Calculated properties

At the PBE0-D3(BJ) on r²SCAN+rVV10 geometries level, one HF molecule in GeS2 with an amorphous structure (remark: not checked against measurements; a learned potential made the glass) shows an insertion energy at the most favorable site (from the gas phase, negative when bound, median across 5 cells) of -0.41 eV.

At the one-shot HSE06 on r²SCAN+rVV10 orbitals and geometries level, a free-standing (100) slab of polar orthorhombic (Pca21) HfO2 with 6 cation layers (polarization along c, 1×2 supercell of 51 Å², unpassivated, 1 La on Hf sites and 1 F on O sites, dopants in the first subsurface cation layer) (remark: not checked against measurements; the k-mesh can miss a band edge) shows a vacuum level on the side nearer the dopants minus the valence band edge energy of 8.12 eV, an ionisation energy of the far face of 8.44 eV, a depth of the conduction band minimum below the vacuum level of the face near the dopants of 2.72 eV, an electron affinity χ on the far side of the film of 3.05 eV and a theoretical E_g (counting any surface states) of 5.4 eV.

At the RPBE at r²SCAN's lattice level, the O-B pair (O_As–B_Ga) in GaAs (charge state +1, Cs symmetry) (remark: the structure may be metastable in r2SCAN) shows a d(B–O) at the defect (64-atom host supercell, 1 k-point) of 1.338 angstrom.

According to r²SCAN on r²SCAN+rVV10 geometries, a surface Hf atom (bonded to 7 O, and to F of the adsorbate; 2.4 Å below the adsorbate-free surface's top heavy atom) beside reacted F2 (split into 2 × F (on Hf)) on hydroxylated monoclinic HfO2(-111), with 2.3 terminal OH, 2.3 bridging OH and 2.3 H2O per nm² (coverage 0.76 per nm²) (remark: other products may be lower) has a Bader charge on Hf in the ground state of 2.67 e and a Bader charge on core-ionised Hf, counting the hole's positive charge of 2.81 e.

At the ωB97M-V/SMD//B3LYP-D4 level, the aqueous reaction Si(NH2)3-NH2 + H3PO4 + H3O⁺ (Si–N cleavage, silicon nitride cluster model) (1 M pre-complexed etchant, +3 explicit H2O, associative route, alternative to the lowest route found) (remark: this method missed its lab check; ωB97M-V's Si-N barriers are far below those from measured etch rates) shows an effective activation Gibbs energy at 25 °C (maximum rise above the lowest preceding minimum, reactants included) of 71.9 kJ mol⁻¹.

According to ωB97M-V/SMD//B3LYP-D4, Hf-N scission by H3PO4 at an oxidized Hf nitride surface (aqueous, cluster model Hf(OH)3-NHHf(OH)3) (1 M etchant, 3 more waters treated explicitly, bond from the metal to the incoming group forms first) (remark: this method missed its lab check; another path, with a much lower barrier, may be taken instead; rough, as its top isn't a saddle; the metal has fewer neighbors than in many solids, so may react far more easily than its film; the metal may hold too few waters; ωB97M-V's barriers on metals are below measured ones; forms with a further bridge, which can be much lower, were left out) has a continuum solvation contribution to the Gibbs energy of activation at 25 °C of -15.2 kJ mol⁻¹, a thermal enthalpy term in the activation free energy at 25 °C of 3.1 kJ mol⁻¹ and an entropic contribution (−TΔS‡) to the Gibbs free energy of activation at 25 °C of -7.4 kJ mol⁻¹.

At the r²SCAN+rVV10 level, a shorted capacitor of wurtzite AlN (0001) between Ru(0001) electrodes (8 cation planes thick, hcp Ru strained to fit the film, abrupt single-domain model, with 1/3 H added for each outermost cation at its top interface, polarized toward the top interface) (remark: not checked against measurements) shows a polarisation perpendicular to the film for its central atomic structure at E = 0, relative to the h-BN-like layered phase of 135.4 μC/cm2, an electric displacement at the centre of the film of 135.7 μC/cm2, a perpendicular strain ε_⊥ at the centre of the film, measured from bulk with the same in-plane lattice of 0.0 % and an average out-of-plane polar cation–anion displacement in the bulk of 0.59 angstrom.

At the PBEsol level, a single Sb adatom on monolayer 1T-PtS2 (remark: the same calculation in r2SCAN+rVV10 missed its lab check on barriers; functionals disagree on its spin) shows a hopping barrier along the easiest diffusion direction of 0.089 eV.

At the r2SCAN level, an O atom (bonded to 1 In and 2 Ga; to 2 Ga without the defect; 3.12 Å from the defect) at an O vacancy (charge +2; the missing O was bonded to 1 In and 2 Zn; nearest metals Zn at 2.0 Å, In at 2.0 Å, Zn at 2.1 Å, Ga at 3.5 Å and In at 3.7 Å) in amorphous 1:2:1 indium-gallium-zinc oxide (remark: not checked against measurements; a learned potential made the glass; includes a lasting rearrangement of the glass; without the cell's charged background, about 0.2 eV higher per unit of positive charge; with the core hole its sign may differ) shows an O 1s binding energy shift in the initial-state approximation, relative to the O mean in the pristine film of 0.36 eV and an O 1s binding energy shift without final-state effects, relative to the same atom in the absence of the defect of 0.14 eV.

According to rev-vdW-DF2, Ir single adatom on wurtzite-structure ZnO (10-10), no adsorbates (remark: the same calculation in r2SCAN+rVV10 missed its lab check on barriers; the adatom is metastable, as it's lower once it enters or rearranges the surface; it may sink or react before it hops; assumes that the spin changes freely along the path) has a hopping barrier along the easiest diffusion direction of 0.558 eV and a hopping diffusion barrier along the second easiest direction of 1.793 eV.

According to PBE0-D3(BJ) on r²SCAN+rVV10 geometries, one Kr atom in Ta2O5 with an amorphous structure (most stable site in a single supercell, center 2.58 Å from the nearest unperturbed host atom, shortest guest–host distance d(Kr–O) = 2.81 Å) (remark: not checked against measurements; a learned potential made the glass) has a solution energy E_sol (gas-phase reference, negative = bound) of 0.57 eV.

According to HISS, a C-on-Al substitution (C_Al) in AlN (μ_tot(q = 0) = 1 μB, μ_tot(q = -1) = 0 μB) has a total mass-weighted distortion ΔQ (0/-1) of 1.87 amu^½ Å and a maximum atomic displacement between charge states 0 and -1 of 0.35 angstrom.

According to HSE06 on r²SCAN geometries, an O atom (bonded to 1 Ga and 2 Zn; 3.92 Å from the defect) at interstitial H (charge +1; as a hydroxyl; nearest metals Zn at 2.3 Å, Zn at 2.3 Å, Zn at 2.5 Å, Zn at 2.6 Å and Zn at 2.6 Å) in amorphous Ga-Zn oxide (Ga:Zn = 1:5) (remark: such values missed their lab check; a learned potential made the glass) has a ¹⁷O NMR quadrupolar coupling parameter C_Q of 3.48 MHz.

At the PBEsol ΔSCF on HSE06 geometries level, a Si atom (bonded to 4 O at 1.62 to 1.67 Å; 5.1 Å from the defect's centre; 0.6 Å into the amorphous SiO2 from the interface) at interstitial H (charge +1; 0.6 Å into the amorphous SiO2 from the interface) in a stack of monoclinic HfO2(001) on amorphous SiO2 (remark: atoms' shifts narrowly missed their lab check; one small model of the interface; the frozen core made Si's shifts 12% too large in test molecules) shows a Si 2p BE shift (reference: mean peak position inside the amorphous SiO2, defect absent) of 0.06 eV, an initial-state contribution to the Si 2p core-level shift relative to the mean line position inside defect-free amorphous SiO2 of 0.58 eV and a final-state contribution to the Si 2p core-level shift relative to the mean line inside defect-free amorphous SiO2 of -0.52 eV.

At the r²SCAN+rVV10 level, a polar Pca2_1 Hf0.5Zr0.5O2(111) slab between the (0001) faces of two ruthenium electrodes shorted together (6 cation planes thick, ordered alloy, hcp Ru strained to fit the film, abrupt single-domain model, polarization counted from cubic fluorite, with Sn in place of all the outermost cations at its top interface, polarized toward the top interface) (remark: not checked against measurements) shows an out-of-plane polarisation at the film centre normalised to the bulk value of 113 %.

At the transition-state theory on rev-vdW-DF2//r²SCAN+rVV10 level, the reaction O-V(NMe2)3* → O-VH(NMe2)2* + MeN=CH2 (β-hydride elimination; following O-H* + V(NMe2)4 → O-V(NMe2)3* + HNMe2; the grafted V is bonded to one O of the surface) on α-cristobalite SiO2(101) with 4.9 single Si-OH groups per nm² (lateral cell area of 1.63 nm²) (remark: not checked against measurements; the products lie above the transition state; the reference surface isn't in its lowest form) shows a log10(k/s⁻¹) from the start of the reaction path at 100 °C of -15.1, a log10(k/s⁻¹) from the start of the reaction path at 200 °C of -9.2, a log10(k/s⁻¹) from the start of the reaction path at 300 °C of -5.4 and a log10(k/s⁻¹) from the start of the reaction path at 400 °C of -2.7.